Simulation summary

monoclinic RhSnS (P21/c)
functional: r2SCAN+rVV10
shear modulus G: 75 GPa
E-modulus: 189 GPa

monoclinic Sc2CoGeSi (C2/m)
functional: r²SCAN
shear modulus G: 78 GPa
E-modulus: 190 GPa

monoclinic Ag2Ga2Se3S (C2)
functional: r2SCAN+rVV10
shear modulus G: 19 GPa
E-modulus: 50 GPa

orthorhombic PrOS (Cmce)
functional: r²SCAN
shear modulus G: 46 GPa
E-modulus: 119 GPa